DFT results

Task: estimate the r²SCAN+rVV10 result for the reaction Zr(NMe2)4 → Zr(NMe2)3* + NMe2* (dissociative adsorption) on unpassivated TiN(100) surface (A = 1.16 nm² per surface cell) (remark: crowded by its periodic images; its electronic state is in doubt).
Answer: transition-state interatomic distance of the Zr–N bond broken in the reaction 3.41 Å and ν$_{i}$(TS), lower bound 160 cm⁻¹

Q: What does RPBE//rev-vdW-DF2 give for the reaction Al(CH3)2Cl* → Al(CH3)2* + Cl* on Al/Ni-terminated NiAl(110) precovered with 8.5 CO per nm² (0.94 nm² cell) (remark: the saddle has no imaginary mode on a rigid slab; it binds differently on the clean surface)?
A: The ΔΔE_TS (covered − clean, each vs. gas phase) is 1.17 eV.

Q: What does r²SCAN+rVV10 give for the reaction 1/2 Cl2(g) → Cl(surface) on Ru(10$\bar{1}$0) surface carrying 2.2 adsorbed chlorine atoms per nm², with no termination before adsorption (surface area of 0.92 nm² per cell) (remark: this method missed its lab check; its electronic state is in doubt; r2SCAN+rVV10's magnetism here may be an artefact)?
A: The mean energy of reaction for building up this coverage from zero is -2.83 eV and the mean energy of reaction for raising the coverage from 1.1 per nm² to this value is -2.85 eV.

Task: estimate the r²SCAN on r²SCAN+rVV10 geometries result for an N atom (in C7H14HfN3; bonded to 2 H, N and Hf) of the adsorbed product of the step O-Hf(C5H5)(NMe2)2* + N2H4 → O-Hf(C5H5)(NMe2)(NHNH2)* + HNMe2 (earlier: HfCp(NMe2)3 binds at O-H and loses NMe2 as HNMe2) on α-cristobalite SiO$_{2}$(101) with 4.9 Q³ silanols/nm² (0.61 nm⁻² coverage) (remark: the product may have lower forms).
Answer: ground-state q$_{Bader}$(N) -0.91 e, QTAIM charge of N in the presence of the core hole, including the hole's charge -1.00 e and gain in QTAIM electron population of the adsorbate due to the core hole (exaggerates the charge transfer) 0.12